crystal; system; theory; remark; substitutional carbon energy relative to the most stable carbon state there [eV]; interstitial C energy relative to the most stable C site there [eV]
grain boundary diffusion of C along the Σ7 (321)[-111] symmetric tilt boundary in fcc Rh; -; DFT-r2SCAN; this method missed its lab check; 0.75; 0.00
C diffusion along the coincidence interface of Rh(111) with Si-terminated 3C-SiC(111); lattices matched 4:3 by surface cells, in-plane rotation 30°, SiC lattice strained to fit by 0.7% and 0.7%; DFT-PBEsol; "the same calculation in r2SCAN missed its lab check; an idealized interface"; 1.47; 0.00
C diffusion along the Σ9 (114)[1-10] symmetric tilt grain boundary in bcc W; -; DFT-PBEsol; the same calculation in r2SCAN missed its lab check; 2.47; 0.00